Computed values

We ran PBEsol on a (100)-oriented surface of ZrVSi in P4/nmm (film 11.1 angstroms in thickness) and found that its DOS within ~0.2 eV of E_F is 0.744 states/eV per atom.

We ran PBE on a (001) film of CuAuSn (roughly 13 Å in thickness, outermost Sn sites occupied by Sb) and found that its work function φ is 4.62 eV.

We ran PBE on ZrNb3B8 in P6/mmm and found that its mean atomic volume is 9.5 Å3/atom.

When a (100)-oriented surface of WMo in Cmmm (film 6.3 angstroms in thickness) is calculated with PBEsol, the average nearest-neighbor distance is 2.592 Å, the extent of the slab's atomic coordinates along the surface normal is 4.412 Å and the minimum nearest-neighbour distance is 2.586 Å.

We ran PBE0@PBE on PbSi4C5 in I-4 and found that its computed maximum bandgap in the neighbourhood of the Fermi energy is 3.412 eV and its computed gap between the highest occupied and lowest unoccupied levels is 3.412 eV.

We ran PBEsol on the point defect P_Sb in Ga2AlAs2Sb in Pmn2_1 (1 in every 4 substituted) and found that its cell length a is 4.082 Å, its unit-cell parameter b is 12.24 Å, its c lattice constant is 5.745 Å, its doped-site bond distance d_avg, averaged over the 4 nearest neighbours is 2.405 Å and its ΔV/V (per-atom volumes) is -2.910 %.

We ran HSE06@PBE on a (010) film of Ga2Se3 (about 12 Å thick, with Te for the outermost Se) and found that its computed E_g is 1.91 eV.

When Ba3GeO5 in I4/mcm is calculated with PBE, the cell length a is 7.410 Å, the c lattice constant is 11.75 Å, the density ρ is 5.814 g/cc, the average nearest-neighbor distance is 2.209 Å and the Ge–neighbour distance averaged over the 4 closest atoms is 1.784 Å. Measurements on Ba3GeO5 (tetragonal) find a density of 5.79 g/cm³.

We ran r²SCAN+D3(BJ)-ATM on Se substituting for I (site 2 of 2) in β-BiI in C2/m (1 in 12) (remark: doubtful: it includes the strain energy of another functional's geometry) and found that its energy of substitution is 0.95 eV.

When a (11-20)-oriented surface of W2MoN3 in P-6m2 (film 8.5 angstroms in thickness) is calculated with r2SCAN, the DOS within ~0.2 eV of E_F is 0.449 states/eV per atom.

We ran PBE on NaLiN2O6 in R-3 and found that its ΔH_f is -0.97 eV atom⁻¹.

When Mn3Pd3Si2Ge in P-6 is calculated with LDA, the computed E_g is 0.00 eV.

We ran PBEsol on the point defect Sb_Si in Cs2SiF6 in Fm-3m (1 in every 4 substituted) and found that its total spin magnetic moment of the cell is 1 Bohr magnetons and its largest atomic spin magnetic moment is 0.156 Bohr magnetons.

We ran r2SCAN on the point defect N_O (site 2 of 6) in Hf3ZrO8 in Pmm2 (1 in every 16 substituted) and found that its total spin magnetic moment of the cell is 1 Bohr magnetons and its largest atomic spin magnetic moment is 0.575 Bohr magnetons.

We ran PBEsol on In2AlP2As in P3m1 and found that its computed maximum bandgap in the neighbourhood of the Fermi energy is 0.556 eV and its computed gap between the highest occupied and lowest unoccupied levels is 0.556 eV.

When a sheet of Sn2GeSe6 in C2/m (3 layers) is calculated with vdW-DF-cx, the computed E_g is 0.25 eV.